| Crystal | Space group | System | Functional | Remark | Result | measured |
|---|---|---|---|---|---|---|
| Mg3Cu5(010) surface | Amm2 | slab thickness = 17.9 Å | DFT-PBEsol | - | nearest-neighbor distance averaged over all atoms 2.543 Å; distance between the top and bottom atomic planes of the slab 16.91 Å; minimum interatomic distance 2.441 Å | - |
| ordered WS0.5Se1.5 | P3m1 | neutral sulfur monovacancy, pure-element reservoirs, 24-atom supercell | rev-vdW-DF2 | doubtful: it includes the strain energy of another functional's geometry | E_f 3.7 eV | - |
| Al2GaAs3(010) surface | Imm2 | slab thickness = 6.1 Å | SCAN | - | theoretical minimum direct band gap 0.934 eV | - |
| Mg3CuO4 | Pm-3m | - | DFT-PBE | - | unit cell dimension a 4.245 Å; ρ_calc 4.353 g/cc; nearest-neighbor distance averaged over all atoms 2.122 Å; avg. distance from Cu to its 6 NNs 2.122 Å | - |
| Hf3Sb2S3 | P-62m | - | DFT-HSE06 | - | theoretical VBM–CBM gap 0.0 eV | - |
| La3SiI5(001) surface | P-1 | slab thickness = 9.1 Å | PBEsol+D3 | - | valence band maximum below the vacuum level 4.0 eV | - |
| SrPbCl4 | R-3m | (11-20) surface, 5.0 Å film | r2SCAN+rVV10+SOC | doubtful: it includes the strain energy of another functional's geometry | surface energy per unit area 0.3 J m⁻² | - |
| ordered Zr0.75Ti0.25O2 | I-42m | neutral zirconium self-interstitial, 24-atom simulation cell | PBE0 | - | theoretical largest energy gap near the Fermi level 2.980 eV; theoretical HOMO-LUMO gap 1.379 eV | - |
| zinc-blende ZnSe | F-43m | (110) surface, 6.0 Å film | PBE0@PBE | - | theoretical minimum direct band gap 3.683 eV | bulk ZnSe (F-43m): band gap = 2.8 eV (bulk) |
| ZnS | - | (10-10) film, about 10 Å thick | PW91 | - | valence band maximum below the vacuum level 6.1 eV | - |
| NbSiC2(11-20) surface | R3m | slab thickness = 4.8 Å | DFT (LDA) | - | WF 4.6 eV | - |
| PdHfO3(11-20) surface | R-3 | slab thickness = 11.0 Å | DFT-PBE | doubtful: the cells may differ in a second way, such as a distortion that only some of them made, so their differences needn't come from the stated change | nearest-neighbor distance averaged over all atoms 2.022 Å; minimum interatomic distance 1.906 Å | - |
| BiSbTe3 | C2/m | sheet, 1-layer slab | DFT-HSE06 | - | conduction band minimum below the vacuum level 4.2 eV | - |
| TiGaAl | I-4m2 | - | TPSS | - | DOS near EF (about ±0.4 eV) 0.439 states/eV per atom | - |
| PtPdSi2(100) surface | Pmn21 | slab thickness = 7.1 Å | vdW-DF-cx | - | DOS near EF (about ±0.4 eV) 0.406 states/eV per atom | - |
| 2H-CuGaO2 | P63/mmc | Mn substituting for Cu, 1 in 8 | DFT-PBE | doubtful | largest on-site spin moment 3.298 μ_B | - |